{"compound": "Sn + Sn system (two neutral atoms in free space)", "system": "lowest electronic state found, relative to the separated-atom limit", "method": "scalar-relativistic LDA", "remark": "not checked against measurements", "V(r = 1.4 Å) [eV]": 45.67, "V(r = 1.5 Å) [eV]": 28.95, "V(r = 1.6 Å) [eV]": 18.02, "V(r = 1.8 Å) [eV]": 5.945, "V(r = 2 Å) [eV]": 0.610, "V(r = 2.2 Å) [eV]": -1.682}
{"compound": "isolated neutral Sr–Pb diatomic system", "system": "lowest electronic state found, relative to the separated-atom limit", "method": "scalar-relativistic ωB97M-V", "remark": "not checked against measurements; lacks spin-orbit coupling, which matters here", "V(r = 1.1 Å) [eV]": 187.8, "V(r = 1.2 Å) [eV]": 126.6, "V(r = 1.3 Å) [eV]": 86.91, "V(r = 1.4 Å) [eV]": 60.32, "V(r = 1.5 Å) [eV]": 42.17, "V(r = 1.6 Å) [eV]": 29.60}
{"compound": "an isolated pair of neutral Ca and Te atoms", "system": "lowest electronic state found, relative to the separate atoms", "method": "scalar-relativistic ωB97M-V", "remark": "not checked against measurements", "V(r = 0.25 Å) [eV]": 10674.3, "V(r = 0.3 Å) [eV]": 6973.0, "V(r = 0.35 Å) [eV]": 4704.0, "V(r = 0.4 Å) [eV]": 3306.1, "V(r = 0.45 Å) [eV]": 2406.7, "V(r = 0.5 Å) [eV]": 1805.2}
{"compound": "isolated neutral Mg–As diatomic system", "system": "lowest electronic state found, relative to the separated-atom limit", "method": "scalar-relativistic CCSD(T)", "remark": "not checked against measurements", "V(r = 1.2 Å) [eV]": 30.76, "V(r = 1.3 Å) [eV]": 21.80, "V(r = 1.4 Å) [eV]": 15.58, "V(r = 1.5 Å) [eV]": 11.16, "V(r = 1.6 Å) [eV]": 7.568, "V(r = 1.8 Å) [eV]": 3.103}
{"compound": "isolated neutral P–Ta diatomic system", "system": "lowest electronic state found, relative to the separated-atom limit", "method": "scalar-relativistic r²SCAN", "remark": "not checked against measurements; lacks spin-orbit coupling, which matters here", "V(r = 0.9 Å) [eV]": 191.3, "V(r = 1 Å) [eV]": 120.2, "V(r = 1.1 Å) [eV]": 75.87, "V(r = 1.2 Å) [eV]": 48.00, "V(r = 1.3 Å) [eV]": 30.00, "V(r = 1.4 Å) [eV]": 18.36}
{"compound": "isolated neutral He–Nb diatomic system", "system": "lowest electronic state found, relative to the separated-atom limit", "method": "scalar-relativistic LDA", "remark": "not checked against measurements", "V(r = 0.7 Å) [eV]": 73.09, "V(r = 0.8 Å) [eV]": 45.83, "V(r = 0.9 Å) [eV]": 29.37, "V(r = 1 Å) [eV]": 18.95, "V(r = 1.1 Å) [eV]": 11.87, "V(r = 1.2 Å) [eV]": 7.222}
{"compound": "an isolated pair of neutral Li and Mn atoms", "system": "lowest electronic state found, relative to the separate atoms", "method": "scalar-relativistic MP2", "remark": "not checked against measurements", "V(r = 1.8 Å) [eV]": 2.167, "V(r = 2 Å) [eV]": 1.363, "V(r = 2.2 Å) [eV]": 0.616, "V(r = 2.4 Å) [eV]": 0.186}
{"compound": "isolated neutral K–V diatomic system", "system": "lowest electronic state found, relative to the separated-atom limit", "method": "scalar-relativistic CCSD(T)", "remark": "not checked against measurements", "V(r = 0.25 Å) [eV]": 5333.0, "V(r = 0.3 Å) [eV]": 3500.8, "V(r = 0.35 Å) [eV]": 2389.0, "V(r = 0.4 Å) [eV]": 1674.4, "V(r = 0.45 Å) [eV]": 1207.3, "V(r = 0.5 Å) [eV]": 897.8}
{"compound": "an isolated pair of neutral P and Mo atoms", "system": "lowest electronic state found, relative to the separate atoms", "method": "scalar-relativistic LDA", "remark": "not checked against measurements", "V(r = 1.1 Å) [eV]": 64.79, "V(r = 1.2 Å) [eV]": 39.86, "V(r = 1.3 Å) [eV]": 24.10, "V(r = 1.4 Å) [eV]": 13.41, "V(r = 1.5 Å) [eV]": 6.302, "V(r = 1.6 Å) [eV]": 1.624}
{"compound": "isolated neutral Rb–Re diatomic system", "system": "lowest electronic state found, relative to the separated-atom limit", "method": "scalar-relativistic LDA", "remark": "not checked against measurements; lacks spin-orbit coupling, which matters here", "V(r = 1.1 Å) [eV]": 141.8, "V(r = 1.2 Å) [eV]": 90.97, "V(r = 1.3 Å) [eV]": 58.99, "V(r = 1.4 Å) [eV]": 38.53, "V(r = 1.5 Å) [eV]": 25.04, "V(r = 1.6 Å) [eV]": 15.94}
{"compound": "isolated neutral Ar–Rb diatomic system", "system": "lowest electronic state found, relative to the separated-atom limit", "method": "scalar-relativistic ωB97M-V", "remark": "not checked against measurements", "V(r = 1.1 Å) [eV]": 97.64, "V(r = 1.2 Å) [eV]": 69.51, "V(r = 1.3 Å) [eV]": 50.55, "V(r = 1.4 Å) [eV]": 37.45, "V(r = 1.5 Å) [eV]": 27.67, "V(r = 1.6 Å) [eV]": 20.35}
{"compound": "isolated neutral Li–Se diatomic system", "system": "lowest electronic state found, relative to the separated-atom limit", "method": "scalar-relativistic PBE0", "remark": "not checked against measurements", "V(r = 0.1 Å) [eV]": 7175.9, "V(r = 0.125 Å) [eV]": 4988.3, "V(r = 0.15 Å) [eV]": 3616.4, "V(r = 0.2 Å) [eV]": 2060.3, "V(r = 0.25 Å) [eV]": 1278.4, "V(r = 0.3 Å) [eV]": 852.9}
{"compound": "isolated neutral C–Mg diatomic system", "system": "lowest electronic state found, relative to the separated-atom limit", "method": "scalar-relativistic MP2", "remark": "not checked against measurements", "V(r = 0.07 Å) [eV]": 9408.9, "V(r = 0.1 Å) [eV]": 5602.4, "V(r = 0.125 Å) [eV]": 3932.7, "V(r = 0.15 Å) [eV]": 2895.9, "V(r = 0.2 Å) [eV]": 1750.1, "V(r = 0.25 Å) [eV]": 1166.3}
{"compound": "isolated neutral Fe–Hf diatomic system", "system": "lowest electronic state found, relative to the separated-atom limit", "method": "scalar-relativistic MP2", "remark": "not checked against measurements; lacks spin-orbit coupling, which matters here; far from CCSD(T), as second order isn't enough", "V(r = 1.4 Å) [eV]": 4.734, "V(r = 1.6 Å) [eV]": -6.326}
{"compound": "an isolated pair of neutral F and Y atoms", "system": "lowest electronic state found, relative to the separate atoms", "method": "scalar-relativistic CCSD(T)", "remark": "not checked against measurements", "V(r = 1 Å) [eV]": 47.70, "V(r = 1.1 Å) [eV]": 27.62, "V(r = 1.2 Å) [eV]": 14.93, "V(r = 1.3 Å) [eV]": 6.578, "V(r = 1.4 Å) [eV]": 1.027, "V(r = 1.5 Å) [eV]": -2.587}
{"compound": "isolated neutral K–Cr diatomic system", "system": "lowest electronic state found, relative to the separated-atom limit", "method": "scalar-relativistic PBE0", "remark": "not checked against measurements", "V(r = 0.2 Å) [eV]": 8737.7, "V(r = 0.25 Å) [eV]": 5494.7, "V(r = 0.3 Å) [eV]": 3601.5, "V(r = 0.35 Å) [eV]": 2440.0, "V(r = 0.4 Å) [eV]": 1699.0, "V(r = 0.45 Å) [eV]": 1222.5}